Simulation summary

crystal  space group  case  functional  result
Hf₃Si₂  P4/mbm, tetragonal  Zr incorporated on the Hf sublattice (6-fold site), 16.7% Zr substitution  r²SCAN  D(E) averaged from about 0.4 eV below to about 0.4 eV above E_F 0.634 states/eV per atom
W₂MoN₃  P3m1, trigonal  Zr incorporated on the W sublattice (site 1 of 4), 25% Zr substitution  PBE  D(E) averaged from about 0.4 eV below to about 0.4 eV above E_F 0.665 states/eV per atom
Sn₂Si₄C₅Ge  Pm, monoclinic  neutral interstitial Li atom, 24-atom supercell  LDA  D(E) averaged from about 0.4 eV below to about 0.4 eV above E_F 0.113 states/eV per atom
Ca2TiNbO6  P4/mmm  -  LDA  D(E) averaged from about 0.4 eV below to about 0.4 eV above E_F 0.194 states/eV per atom
Zr₂Ga  I4/mcm, tetragonal  neutral Zr-on-Ga antisite defect, 24-atom supercell  r²SCAN  D(E) averaged from about 0.4 eV below to about 0.4 eV above E_F 0.834 states/eV per atom
Al  Fm3̄m, cubic  -  SCAN  D(E) averaged from about 0.4 eV below to about 0.4 eV above E_F 0.374 states/eV per atom
rock-salt LaSb  Fm-3m  neutral La vacancy, 32-atom cell  r²SCAN  D(E) averaged from about 0.4 eV below to about 0.4 eV above E_F 0.341 states/eV per atom
PtAgCu₂  Pmm2, orthorhombic  Mn incorporated on the Cu sublattice (next to 2 Ag, 6 Cu and 4 Pt), 25% Mn substitution  LAK  D(E) averaged from about 0.4 eV below to about 0.4 eV above E_F 0.299 states/eV per atom; spin polarization near E_F -6.22 %; net spin magnetic moment per cell 4.43 Bohr magnetons; maximum site-projected spin moment 4.092 Bohr magnetons